DFT results

Crystal; Space group; Case; Method; Remark; Electron effective mass [electron masses]; measured
ordered Hf0.5Ti0.5O2; #113; -1% uniaxial deformation along [100]; DFT (r2SCAN); doubtful; 3.61; -
TiGeN2O; Cm; +1.5% shear strain between [001] and [010]; DFT-PBEsol; doubtful; 1.48; -
ordered W0.25Mo0.75S0.75Se1.25; #156; +3% biaxial strain parallel to (0001), zero out-of-plane strain; GFN1-xTB (tight binding); -; 0.85; -
silicon(IV) oxide (SiO2); #70; under biaxial strain of +1% in the (001) plane; BLYP; -; 0.65; SiO2 (amorphous): electron mass = 0.5 m_e (film, tunnelling effective mass, thermally grown thin oxide, Fowler-Nordheim tunnelling)
half-Heusler NiSiTi; -; -; DFT-PBEsol; -; 0.86; -
ordered W0.5Mo0.5SeTe; #156; -1.5% biaxial strain parallel to (0001), zero out-of-plane strain; optB88-vdW; doubtful: the k-points may have missed a band edge, or a crossing of bands; 0.56; -
LaLiO6Ti2; #121; at a pressure of 6 GPa; mBJ; -; 0.97; -
ordered In0.75Ga0.25P; #38; under biaxial strain of -0.75% in the (001) plane; GLLB-SC; -; 0.10; -
LaSc3O6; P3m1; on the lattice of LaY3O6; DFT-PBEsol; doubtful; 1.12; -
MgS2Sn; #129; -; GLLB-SC; -; 0.66; -
BeCd3S3Se; #156; -; DFT-PBE; -; 0.14; -
AuCu2I3; #156; -1.2% uniaxial deformation along [11-20]; PBE+D4; -; 0.10; -